Simulation summary

r2SCAN+rVV10 predicts that CsAg2VSeS3 (space group Pna21) has a bulk modulus of 19 GPa. r2SCAN gives the (0001) face of Ni2In-type dicobalt germanide a work function of 4.3 eV. r2SCAN+rVV10 gives RaGe3 (space group R-3m) a bulk modulus of 51 GPa. HSE06 predicts that YbBe11Se12 (space group P31m) has a volume of 24 Å³ per atom. r2SCAN predicts that Ni3CoTe8 (space group Pmma) has a density of 6.95 g/cm³, an energy above competing phases of 15 meV/atom, a cohesive energy of 3.27 eV/atom and a states at Fermi level of 0.41 per eV per atom. r2SCAN predicts that ScTiW2 (space group Fm-3m) has a calculated band gap of 0.0 eV. r2SCAN gives Ba10La2Cu3O6N6 (space group Immm) a volume of 21 Å³ per atom. RPBE predicts that the (0 0 1) face of TiRu2Zn2 (space group I4/mmm) (slab: large) has an adsorption energy of H by RPBE of -0.17 eV, an adsorption energy of CO by RPBE of -1.12 eV and an adsorption energy of H less that of CO by RPBE of 0.95 eV.